## cubic Mo₄C₂H (Fd3̄m)
DFT-r2SCAN results
calculated density: 8.82 g cm⁻³
energy relative to competing phases: 79 meV atom⁻¹
E_coh: 5.79 eV/atom
electronic DOS g(EF): 0.44 per eV per atom

## rhombohedral Hg₃SbS₄Cl (R3m)
DFT-r2SCAN results
r2SCAN electronic dielectric constant: 6.26

## Rb2LiGdCl6 (Fm-3m)
DFT (LDA) results
attenuation length at a wavelength of 30.4 nm from time-dependent DFT: 72.3 nm
attenuation length at a wavelength of 58.4 nm from time-dependent DFT: 9.5 nm
TDDFT reflectance at 30.4 nm: 0.46 %
TDDFT reflectance at 58.4 nm: 9.9 %
ratio of the absorption depth at 30.4 nm to that at 58.4 nm: 7.6

## monoclinic Ba₃Ga₂Se₆ (C2/c)
r²SCAN+rVV10 results
computed energy band gap: 2.4 eV